Simulation summary

Formula; Symmetry; Case; Theory; Remark; Average electron effective mass [mₑ]; experimental value
GeS8Sn3; -; two-dimensional crystal, +3% uniaxial strain along the shortest lattice vector; PBE; -; 0.42; -
LaO12Sb5; R-3m; +1.5% biaxial strain parallel to (0001); PBEsol; doubtful; 1.43; -
Ba2O6TiZr; P4/mmm; +3% biaxial strain parallel to (110); PBE; -; 0.70; -
GaAlO3; R3c; -; AM05; -; 0.32; -
C7Si6Sn; R3m; -2% biaxial strain parallel to (11-20); GFN1-xTB (tight binding); -; 0.67; -
AgBeN; P21/c; -; vdW-DF2; -; 0.43; -
MgO2Zn; Cm; uniaxially strained by +2.4% along [010], zero transverse strain; TPSS; -; 0.26; -
Br4GaLi; -; two-dimensional crystal; PBE; doubtful; 0.66; -
BaO6PbSn2; Amm2; -; PBE; -; 0.22; -
Mg4SnSiO8; F-43m; -; PBE+D3; -; 0.32; -
hexagonal BN; -; +3% biaxial strain parallel to (0001); r2SCAN; -; 0.54; -
C3Si2Sn; P3m1; -; PBEsol; -; 0.31; -
Ge3Si3N8; C2; -; PBE+D3(BJ); -; 0.35; -
O8Si3Ti; P3m1; under biaxial strain of +4.5% in the (10-10) plane, other dimensions fixed; optB88-vdW; doubtful; 5.26; -
MgS2Sn; P4mm; -; TASK; -; 0.30; -
Al8As10GaIn; Cm; -1% biaxial strain parallel to (100); PBE; -; 0.09; -
vacancy-ordered double perovskite Cl6Rb2Sn; Fm-3m; uniaxially strained by +3% along [110], zero transverse strain; AM05; -; 0.60; -
Ag2KPS4; I-42m; +3% biaxial strain parallel to (100); GLLB-SC; -; 0.26; -
PtS8SnZr2; C2/c; -; GFN1-xTB (tight binding); doubtful; 0.53; -
BCu2GaTe4; I-4; -; PBEsol; doubtful; 0.38; -
AlGaIn2O6; P-6m2; -2.25% biaxial strain parallel to (0001); PBE; -; 0.23; -
AgF2H; R-3m; -; PW91; -; 0.56; -
CdS2Se2Zn3; P3m1; under biaxial strain of -3.6% in the (0001) plane, other dimensions fixed; PBE; -; 0.12; -
GeO8Ti3; Cmmm; -; GFN1-xTB (tight binding); doubtful; 1.63; -
O3-CoNaO2; -; uniaxially strained by +3% along [1-100], zero transverse strain; TASK; doubtful: the result may have an error that comes from the set-up or the analysis; 1.53; -
MgCdSiGeO6; R3; -; PBEsol; -; 0.30; -
HfS4Ti; Pmmn; -; PBE; -; 1.37; -
Mo4Se7Te; Cm; uniaxial strain ∥ [001]: -1%; GFN1-xTB (tight binding); -; 0.86; -
AgCuSc2S4; I-4; -; PBEsol; -; 0.88; -
I4LiNa3; P-43m; -; r2SCAN; -; 0.36; -
HfO6Sr2Ti; Amm2; -; LDA; -; 2.45; -
cubic BaTiO3; Pm-3m; +1% uniaxial strain along [110], other dimensions held; GLLB-SC; -; 0.78; unstrained BaTiO3 (phase not stated): electron mass = 10 m_e (smallest effective mass, slightly oxygen-deficient)